At the PBEsol level, a neutral Si vacancy (V(Si)) in MoSiC₂ [P4̄m2, no. 115] (simulation box of 32 atoms) shows a density of states within about 0.4 eV of the Fermi level of 0.542 states/eV per atom. At the PBE level, a freestanding sheet of Nb₃SnS₈ (remark: doubtful: it includes the strain energy of another functional's geometry) shows a formation energy of -0.8 eV per atom.